Computed values

1. zinc-blende GaAs (F-43m), Ga on As's site next to Ga on As's site, charge +1, spin 1/2, about Cs symmetry, nucleus: As with 4 Ga at 2.45 to 2.47 Å, 3.39 Å from the atom with the most spin, mean of 2 alike: r²SCAN on HSE06 geometries (remark: the ground state is unsure; the isotropic part lacks core polarization; in a test radical the isotropic part was over 25% off the all-electron value) isotropic hyperfine coupling to arsenic-75 54.6 MHz, ⁷⁵As dipolar hyperfine coupling A_dip (A∥ = A_iso + 2A_dip) 22.3 MHz